We ran r2SCAN on SrLaPt2P2 in P63/mmc, #194 and found that its calculated band gap with spin-orbit coupling is 0.00 eV.

When Tl2MnCl4 in P21/m, #11 is calculated with r2SCAN+U+rVV10, the formation energy is -1.3 eV/atom.

We ran r2SCAN on BaRhSn3 in I4mm, #107 and found that its formation energy is -0.6 eV/atom.

When Ir3Te2Se6 in R-3, #148 is calculated with r2SCAN, the mean Bader charge (Ir) is 0.00 e, the mean Bader charge (Te) is 0.36 e and the mean Bader charge (Se) is -0.12 e.